First-principles data

KSiB₃ (No. 166) (ion: K, by: vacancy, directions: 1) was studied in a search for hops corrected in HSE06 (with a learned potential, which alone relaxed some or all structures), where its HSE06 migration energy for vacancy-mediated K diffusion along the most favorable pathway equals 1.27 eV.